| compound | space group | system | method | remark | result |
|---|---|---|---|---|---|
| tetragonal Bi1 Fe1 Te2 Zr2 | P-4m2 | +3% (001) biaxial strain, out-of-plane dimension fixed | GGA-PBEsol | doubtful | energy difference ΔE with respect to the unstrained lattice 23.99 meV/atom |
| trigonal Al1 Ga1 N2 | P3m1 | uniaxial strain ∥ [1-100]: +2%, transverse dimensions constant | PET-MAD-S 1.6 (machine-learned potential) | - | energy difference ΔE with respect to the unstrained lattice 4.710 meV/atom; stress along the uniaxial loading direction (positive for tension) 6.960 GPa |
| CGeSi4 | Imm2 | -3% uniaxial strain along [100] | SevenNet-l3i5 (machine-learned potential) | doubtful: it relaxed to a cell whose proportions differ from the given one's by over 8% | energy difference ΔE with respect to the unstrained lattice 5.603 meV/atom; stress along the uniaxial loading direction (positive for tension) -3.397 GPa |
| tetragonal Ge1 Si1 Sn2 | P-4m2 | (001) biaxial strain, ε = -1.5% | DFT-LDA | - | energy difference ΔE with respect to the unstrained lattice 3.977 meV/atom; avg. in-plane stress (+ = tension) -1.546 GPa |